[AM05] NaLiBeGeSe4 (I-4): hole effective mass mh* harmonically averaged over directions = 0.641 mₑ
[PBEsol] rhombohedral Ge₅S₂Se₂Te (R3m, no. 160) (remark: doubtful: the gap is so narrow that the bands may be inverted): hole effective mass mh* harmonically averaged over directions = 0.382 mₑ
[PBEsol] monoclinic Cu₂I₄BrCl (Pm, no. 6): hole effective mass mh* harmonically averaged over directions = 1.434 mₑ, Hill shear modulus = 9.57 GPa, E_Hill = 24.38 GPa, maximum zone-centre vibrational frequency of the computational cell = 204.8 1/cm, energy of mixing ΔE_mix (reference states: CuI₂Br and CuI₂Cl, both in space group P21/m) = 2.046 meV atom⁻¹, ν (Hill average) = 0.274
[optB88-vdW] orthorhombic Cd₄HgS₄Se (Imm2, no. 44): hole effective mass mh* harmonically averaged over directions = 0.186 mₑ
[r²SCAN+rVV10] AgCd2GaSe4 (I-42m): hole effective mass mh* harmonically averaged over directions = 0.268 mₑ
[r²SCAN] trigonal ordered CdTe₀.₅Se₀.₅ (P3m1, no. 156): hole effective mass mh* harmonically averaged over directions = 0.235 mₑ
[PBEsol] cubic KVCl₆ (potassium vanadium chloride) (F4̄3m, no. 216) (remark: doubtful): hole effective mass mh* harmonically averaged over directions = 1.532 mₑ
[GLLB-SC] trigonal Zr₃S₅Te (P31m, no. 157): hole effective mass mh* harmonically averaged over directions = 0.480 mₑ
[N12] monoclinic SrZn₂F₆ (strontium zinc fluoride) (C2/m, no. 12) (remark: doubtful): hole effective mass mh* harmonically averaged over directions = 4.448 mₑ
[r²SCAN] monoclinic Y₃LuZn₄P₄O₄ (Pm, no. 6): hole effective mass mh* harmonically averaged over directions = 0.363 mₑ, energy of mixing ΔE_mix (reference states: LuZnPO and YZnPO, both in space group R3̄m) = 0.474 meV atom⁻¹
[rVV10] monoclinic Mo₂SSe₂Te (Cm, no. 8), nanosheet, layer count 4: hole effective mass mh* harmonically averaged over directions = 0.986 mₑ
[GLLB-SC] monoclinic ordered HfS₁.₅Se₀.₅ (Pm, no. 6), nanosheet, 1L: hole effective mass mh* harmonically averaged over directions = 0.265 mₑ